Task: estimate the PBE result for Hg3Zn (space group I4/mmm).
Answer: D(E) averaged from about 0.2 eV below to about 0.2 eV above E_F 0.312 states/eV per atom

Q: What does PBE give for PdAuSn2 (space group P-3m1) (-0.75% uniaxial strain along [0001])?
A: The D(E) averaged from about 0.2 eV below to about 0.2 eV above E_F is 0.399 states/eV per atom, the avg. Fermi velocity v_F is 8.650 10⁵ m/s, the E(ε) − E(0) is 0.304 meV/atom and the applied uniaxial stress (σ > 0 for tension) is -0.775 GPa.

Task: estimate the LDA result for tungsten (space group Im3̄m, cubic).
Answer: D(E) averaged from about 0.2 eV below to about 0.2 eV above E_F 0.479 states/eV per atom, avg. Fermi velocity v_F 8.405 10⁵ m/s, Voigt–Reuss–Hill shear modulus 159.4 GPa, VRH-averaged elastic modulus E 413.1 GPa, elastic tensor component C11 566.2 GPa and elastic tensor component C12 222.5 GPa
Measurements on W (Im-3m) find a shear modulus of 161 GPa (bcc), a Young's modulus of 400 GPa (wire), a C11 of 515 GPa (bcc, 298 K) and a C12 of 205 GPa (single crystal, 293 K).

Task: estimate the r2SCAN result for hcp ruthenium ((101̄0) biaxial strain, ε = +3%).
Answer: D(E) averaged from about 0.2 eV below to about 0.2 eV above E_F 0.834 states/eV per atom, avg. Fermi velocity v_F 6.571 10⁵ m/s, E(ε) − E(0) 48.54 meV/atom and average in-plane normal stress (+ tensile, − compressive) 18.45 GPa

Q: What does LDA give for rock-salt indium arsenide (space group Fm3̄m, cubic) ((111) biaxial strain, ε = +0.8%)?
A: The D(E) averaged from about 0.2 eV below to about 0.2 eV above E_F is 0.539 states/eV per atom, the avg. Fermi velocity v_F is 8.855 10⁵ m/s, the E(ε) − E(0) is 0.975 meV/atom and the average in-plane normal stress (+ tensile, − compressive) is 0.833 GPa.

Task: estimate the PBE result for Sn₈CuPd (space group C222, orthorhombic) (uniaxial strain ε = +2.4% along [100]).
Answer: D(E) averaged from about 0.2 eV below to about 0.2 eV above E_F 0.425 states/eV per atom and applied uniaxial stress (σ > 0 for tension) 0.989 GPa

Task: estimate the PBEsol result for Ti₂Pb₂P₃F₃ (space group Pmmm, orthorhombic) (-4.5% biaxial (001) strain at constant perpendicular cell length).
Answer: D(E) averaged from about 0.2 eV below to about 0.2 eV above E_F 0.374 states/eV per atom, E(ε) − E(0) 55.57 meV/atom and average in-plane normal stress (+ tensile, − compressive) -12.15 GPa

Q: What does PW91 give for Zn₂CoTi (space group Fm3̄m, cubic) (lattice parameters set to TiPdZn₂ values)?
A: The D(E) averaged from about 0.2 eV below to about 0.2 eV above E_F is 0.632 states/eV per atom, the avg. Fermi velocity v_F is 3.206 10⁵ m/s and the maximum local spin moment is 0.000 Bohr magnetons.